When a P-on-Ge substitution (site 4 of 7) in SnGe₅ (tin germanide) in Pmm2, no. 25 (1 of 20 replaced) is calculated with LDA, the density of states within about 0.4 eV of the Fermi level is 0.171 states/eV per atom.
When Au substituting for Co in PtCoO2 in R-3m (1 in 7) is calculated with HSE06, the density of states within about 0.4 eV of the Fermi level is 0.083 states/eV per atom, the spin polarisation near the Fermi level is -1.41 %, the net spin moment of the cell is 2.035 μB and the largest spin moment on one atom is 0.912 μB.
When Sb substituting for Sn (next to 2 Ge, 1 Si and 1 Sn) in Sn3Ge4Si5 in Cm (1 in 6) is calculated with rMS-RPBEl, the density of states within about 0.4 eV of the Fermi level is 0.209 states/eV per atom.
We ran HSE06 on NiPdSi (nickel palladium silicide) in P6̄2m, no. 189 and found that its density of states within about 0.4 eV of the Fermi level is 0.184 states/eV per atom, its shear modulus (Hill average) is 45.67 GPa, its elastic constant C11 is 262.6 GPa, its elastic constant C12 is 212.9 GPa, its elastic constant C13 is 174.6 GPa and its elastic constant C33 is 184.1 GPa.
We ran vdW-DF3-opt1 on Pb substituting for As in Y5As3 in P-31m (1 in 18) and found that its density of states within about 0.4 eV of the Fermi level is 0.738 states/eV per atom.
We ran OFR2 on an As-on-Sb substitution in Hf₅Ga₂Sb (hafnium gallium antimonide) in Fmmm, no. 69 (1 of 4 replaced) and found that its density of states within about 0.4 eV of the Fermi level is 0.977 states/eV per atom.
When a Si-on-Ga substitution (6-fold site) in Sr-Ni-Ga compound SrNiGa₃ in I4mm, no. 107 (16.7% Si doping) is calculated with MS0, the density of states within about 0.4 eV of the Fermi level is 0.447 states/eV per atom.
We ran HISS on Ti₈C₄N₃O in R3̄m, no. 166 and found that its density of states within about 0.4 eV of the Fermi level is 0.238 states/eV per atom.
When a Sb-on-S substitution (next to 2 Ta and 1 Zr) in TaZrS₄ (tantalum zirconium sulfide) in P2/m, no. 10 (1 of 16 replaced) is calculated with optB88-vdW (remark: doubtful: the average over energy may be far from the value at the Fermi level itself, and can even change the other way), the density of states within about 0.4 eV of the Fermi level is 0.350 states/eV per atom.
When the Ba-Pt-Zn compound Ba₂PtZn₂ in C2/m, no. 12 is calculated with LDA, the density of states within about 0.4 eV of the Fermi level is 0.609 states/eV per atom.
When the Ir-Zn-Sn compound Ir₄ZnSn₇ in Immm, no. 71 (near pair) is calculated with vdW-DF3-opt1, the density of states within about 0.4 eV of the Fermi level is 0.515 states/eV per atom.
When the Ba-Sr-Zn compound Ba₂SrZn in P4/mmm, no. 123 is calculated with r2SCAN, the density of states within about 0.4 eV of the Fermi level is 1.042 states/eV per atom.
When a neutral Ga vacancy in CuGaAl in P4/nmm (24-atom cell) is calculated with r²SCAN+SOC, the density of states within about 0.4 eV of the Fermi level is 0.323 states/eV per atom.
When Ta₄Nb₂C₃ (tantalum niobium carbide) in P31m, no. 157 is calculated with r²SCAN+SOC, the density of states within about 0.4 eV of the Fermi level is 0.252 states/eV per atom.
When a neutral Ga-site vacancy (next to 2 N) in Ga₂InN₂As in Imm2, no. 44 (cell size N_atoms = 30) is calculated with HISS, the density of states within about 0.4 eV of the Fermi level is 0.073 states/eV per atom.
We ran HSE06 on β-titanium and found that its density of states within about 0.4 eV of the Fermi level is 1.696 states/eV per atom.
We ran SCAN on YNi₃Si₂ (yttrium nickel silicide) in P6₃/mmc, no. 194 and found that its density of states within about 0.4 eV of the Fermi level is 0.545 states/eV per atom.
We ran r2SCAN on the Ag-Zn-In-Ga compound Ag₄Zn₄InGa₃ in P3m1, no. 156 and found that its density of states within about 0.4 eV of the Fermi level is 0.322 states/eV per atom and its highest zone-centre vibration of the computed cell is 186.5 cm⁻¹.
When a Hg-on-In substitution in Pd-Zn-In compound Pd₂ZnIn in P4/mmm, no. 123 (1 of 8 replaced) is calculated with PBEsol, the density of states within about 0.4 eV of the Fermi level is 0.372 states/eV per atom.
We ran r²SCAN+SOC on an I-on-Te substitution in CdI2-type palladium ditelluride (8.33% I doping) and found that its density of states within about 0.4 eV of the Fermi level is 0.487 states/eV per atom.
We ran AM05 on a Fe-on-Ag substitution in L12 AgPt₃ (1 of 8 replaced) and found that its density of states within about 0.4 eV of the Fermi level is 0.915 states/eV per atom, its spin polarisation near the Fermi level is -5.89 %, its net spin moment of the cell is 4.059 μB and its largest spin moment on one atom is 3.226 μB.
When a P-on-C substitution in dititanium carbide in I4₁/amd, no. 141 (1 of 8 replaced) is calculated with HSE06, the density of states within about 0.4 eV of the Fermi level is 0.356 states/eV per atom.
When neutral Al on the Ga site in Cr-Ga-Al compound CrGaAl₂ in I4/mmm, no. 139 (cell size N_atoms = 32) is calculated with r2SCAN, the density of states within about 0.4 eV of the Fermi level is 0.269 states/eV per atom, the net spin moment of the cell is 0.059 μB and the largest spin moment on one atom is 2.810 μB.
We ran r2SCAN on a Li-on-Au substitution (site 1 of 3) in Sr-Mg-Au-In compound Sr₂MgAu₄In₃ in C222, no. 21 (1 of 12 replaced) and found that its density of states within about 0.4 eV of the Fermi level is 0.483 states/eV per atom.